Within PBEsol+D3(BJ), In$_4$Se$_3$S (space group Pm) is found to have a hole mass (harmonic mean over directions) of 0.150 m_e.

Within MACE-MPA-0 (machine-learned potential), Te substituting for Cl in a sheet of Ge4P2BrCl (1 in 4) is found to have a substitution energy of 0.97 eV.

Within DFT-PBE, the (11$\bar{2}$0) surface plane of CuPt-ordered Ga$_2$AsSb (d$_{slab}$ = 6.2 Å) (remark: doubtful: it includes the strain energy of another functional's geometry) is found to have a surface energy of 0.50 J/m².

An Au dopant on a Zn site ($\mathrm{Au_{Zn}}$) (site 2 of 3) in Cd$_2$Hg$_3$Zn$_3$S$_8$ (space group P3m1) (doped with 11.1% gold) was studied in DFT-PBE (remark: doubtful: the moment doesn't fit the electron count, so bands are partly filled on this k-mesh), where its net spin moment of the cell equals 0.663 μB and its largest spin moment on one atom equals 0.151 μB.

GeSb$_2$Se$_4$ (space group R3m) was studied in r²SCAN+rVV10, where its volume equals 26.0 Å³ per atom.

The (0 0 1) surface plane of rutile-type IrO$_2$ (d$_{slab}$ = 7.9 Å) was studied in DFT-PBEsol, where its density of states within about 0.2 eV of the Fermi level equals 0.882 states/eV per atom.

AgInTeSe (space group Pmm2) was studied in DFT-PBE, where its bulk modulus equals 41 GPa.

Within DFT-r2SCAN, neutral antisite Hf on the Ti sublattice ($\mathrm{Hf_{Ti}}$) in HfTiC$_2$ (space group R$\bar{3}$m) (28-atom simulation cell) is found to have a mean outward shift of the defect site's first shell of neighbours of 0.041 Å and a largest shift of a host atom of 0.041 Å.

Within DFT-r2SCAN, LaSi$_2$NbO$_8$ (space group I$\bar{4}$m2) is found to have a hole mass (harmonic mean over directions) of 1.297 m_e, a shear modulus (Hill average) of 67.54 GPa, a Young's modulus (Hill average) of 180.9 GPa, an elastic constant C11 of 338.3 GPa, an elastic constant C12 of 51.64 GPa and an elastic constant C13 of 126.0 GPa.

Al$_5$In$_3$Ga$_2$As$_{10}$ (space group Pm) was studied in DFT-r2SCAN, where its hole mass (harmonic mean over directions) equals 0.192 m_e and its energy of mixing from In4GaAs5 and Al4GaAs5 in the Cm structure equals 7.353 meV/atom.

Measurements on bulk MgBr2 (P-3m1) find a band gap of 8.2 eV. A two-dimensional crystal of CdI2-type MgBr$_2$ (space group P$\bar{3}$m1) (4-layer slab) was studied in PBEsol+D3(BJ), where its calculated smallest direct gap equals 4.703 eV.

ZrSc3B2C4 (space group Amm2) was studied in DFT-r2SCAN, where its mean distance from Zr to its 5 nearest neighbours equals 2.333 Å.